Simulation summary

Compound & Space group & Case & Method & Remark & Result \\
\hline
ScNb3Zr2 & P-62m & - & DFT (r2SCAN) & - & DOS within ~0.2 eV of E$_F$ 1.178 states/eV per atom \\
MnPt$_5$ & Cmmm & (010) in-plane biaxial strain of +1% & r2SCAN+rVV10 & - & DOS within ~0.2 eV of E$_F$ 0.797 states/eV per atom; spin polarization near the Fermi level 21.17 %; maximum site-projected spin moment 4.169 μB \\
V$_2$InN & P6$_3$/mmc & at the lattice parameters of Ti$_2$InN & rev-vdW-DF2 & - & DOS within ~0.2 eV of E$_F$ 0.968 states/eV per atom \\
Ni$_4$InSb & C2/m & - & DFT-PBEsol & - & DOS within ~0.2 eV of E$_F$ 0.653 states/eV per atom \\
Zr$_2$TiSi$_6$ & C222 & - & r2SCAN+rVV10 & - & DOS within ~0.2 eV of E$_F$ 0.405 states/eV per atom \\
BaIrRhO6 & P312 & +1% uniaxial strain along [0001], other dimensions held & LAK & - & DOS within ~0.2 eV of E$_F$ 0.376 states/eV per atom \\
PtCoZnGa & F-43m & - & hybrid DFT (HSE06) & not the ground state & DOS within ~0.2 eV of E$_F$ 0.265 states/eV per atom; spin polarization near the Fermi level -9.48 %; maximum site-projected spin moment 1.850 μB \\
ZrAuZn$_4$ & P6/mmm & ε$_{biax}$ = +1.6% in the (11$\bar{2}$0) plane, all other strains zero & HSE12s+SOC & - & DOS within ~0.2 eV of E$_F$ 0.375 states/eV per atom \\